DFT results

non-crystalline SiO$_{2}$ with 4.1 surface OH groups per square nanometer, (cyclopentadienyl)tris(dimethylamido)hafnium adsorbed on a full inhibitor layer of trimethoxy(propyl)silane (bound by Si(nPr)(OMe)3 + H* → SiC5H13O2* + CH4O; 2.8 per nm²), less one molecule per cell,, in-plane cell area 1.45 nm², pressure of the gas 10 Pa / transition-state theory on r²SCAN+rVV10 (remark: not checked against measurements; one patch of a glass that a learned potential made; the adsorbed precursor has a lower state, perhaps behind a barrier; the slab has a lower form; with estimated vibrations) / log10(θ) at adsorption-desorption equilibrium for the intact molecule, 250 °C, reactions ignored: -7.2
a Ga dangling bond (backed by two Sb and one O) near the interface of Al2O3 on Ga-terminated GaSb(001), 0.2 Å into the GaSb from interface 1, the upper cation-terminated (001) face of GaSb against Al2O3, total charge 0, reaction: Ga• + H2 → Ga-H + H / RPBE + transition-state theory with a kT/h prefactor (remark: one path at one site in one model; the released atom ends up bonded, not free; the products have a lower arrangement; not checked against measurements) / log10 k_−1 (k_−1 in s⁻¹, reverse step, ZPE-corrected) at 125 °C: 7.5 / log10 k_−1 (k_−1 in s⁻¹, reverse step, ZPE-corrected) at 400 °C: 9.9
HfCl4 adsorbed on zinc-blende ZnS(110), with one H2S for each top Zn, a third of them split into SH and H, undissociated, 0.82 molecules/nm² / r²SCAN+rVV10 (remark: not checked against measurements; at best metastable, as a reacted form is lower in r2SCAN+rVV10) / adsorption energy, defined as E(adsorbate/surface) − E(surface) − E(free adsorbate): -0.95 eV
threefold-coordinated C atom on a top-layer Si site (three C neighbors, one dangling bond) near the polar 4H-SiC/SiO$_{2}$ interface in model 4, 0.9 Å into the 4H-SiC from interface 1, the Si face, (0001), of 4H-SiC against SiO2, total charge 0, reaction: C• + H2S → C-SH + H / RPBE + transition-state theory with a kT/h prefactor (remark: one path at one site in one model; the released atom ends up bonded, not free; not checked against measurements) / log10 of the forward rate constant (s⁻¹) from the ZPE-corrected barrier at 125 °C: 1.2 / log10 of the forward rate constant (s⁻¹) from the ZPE-corrected barrier at 400 °C: 6.2 / log10 k_−1 (k_−1 in s⁻¹, reverse step, ZPE-corrected) at 125 °C: -12.8 / log10 k_−1 (k_−1 in s⁻¹, reverse step, ZPE-corrected) at 400 °C: -2.1
adsorbed CH$_{3}$C(CH$_{3}$)N on Mo(111) / r²SCAN+rVV10//rev-vdW-DF2 (remark: the same calculation in rev-vdW-DF2 missed its lab check) / ΔE$_{f}$ (vs. CH$_{4}$(g), NH$_{3}$(g), H$_{2}$(g)): 1.44 eV
diamond cubic Si (Fd-3m), interstitial Os, charge 0, spin 1, about Td symmetry, nucleus: Si with 4 Si at 2.32 to 2.35 Å, 4.78 Å from the atom with the most spin, mean of 4 alike / DFT-HSE06 / integrated spin magnetization in the atom's Voronoi volume: 0.003 electrons / s-orbital spin population in the atom's PAW sphere: -0.001 electrons / PAW-sphere p spin population of the atom: -0.005 electrons / d-orbital spin population in the atom's PAW sphere: 0.003 electrons
reaction SiH$_{3}$SiH(g) → SiH(g) + SiH$_{3}$(g) / ωB97M-V//ωB97X-D3(BJ) (remark: not checked against measurements) / bond dissociation energy (BDE) at 0 K: 2.68 eV
the gas-phase addition OsO4 + H2O → OsO3(OH)2 / transition-state theory with Eckart tunneling on PW6B95-D3(BJ)//ωB97X-D3(BJ) (remark: not checked against measurements; may be far slower at low pressure) / log10 rate constant (cm3 molecule-1 s-1, 100 °C, high-P limit): -28.8 / log10 rate constant (cm3 molecule-1 s-1, 200 °C, high-P limit): -25.4 / log10 rate constant (cm3 molecule-1 s-1, 300 °C, high-P limit): -23.2 / log10 rate constant (cm3 molecule-1 s-1, 400 °C, high-P limit): -21.6
atomic N adsorbed on Si-terminated NbSi2(10-12) / rev-vdW-DF2 (remark: this method missed its lab check; the surface itself rearranges) / formation energy with NH$_{3}$(g) and H$_{2}$(g) as reference states: -0.40 eV
CdTe (F-43m), slip by 1/2[1-10] on (111), in the shuffle set, with 2×10²⁰ free electrons per cm³ / PBEsol on r²SCAN geometries (remark: not checked against measurements) / unstable stacking energy, atoms relaxed only perpendicular to the fault plane: 442 mJ/m²
the second intermediate in the aqueous cleavage of the Si-C bond of SiF3-CH3 (a cluster model of a low-k organosilicate) by F⁻, 1 further explicit water, etchant at 1 mol/L, associative path; at this point: adduct / ωB97M-V/SMD//B3LYP-D4 / WBI(Si–C_leaving): 0.73 / IAO atomic charge at the Si centre: 1.92 e / net atomic charge of the leaving C from IAO population analysis: -0.93 e / Si-O Wiberg bond order (new bond): 0.19
gas-phase reaction e + Ag(CO) → CO⁺ + Ag + 2e / B2GP-PLYP-D3(BJ)//ωB97X-D3(BJ) (remark: not checked against measurements) / thermodynamic threshold (T = 0 K): 14.09 eV